{"compound": "Nb2O7Sr2", "space_group": "#36", "method": "BEEF-vdW", "remark": "doubtful: it includes the strain energy of another functional's geometry", "E_f [eV per atom]": -3.0}
{"compound": "RbNaZnS2", "space_group": "C2/c", "method": "optPBE-vdW", "E_f [eV per atom]": -1.2}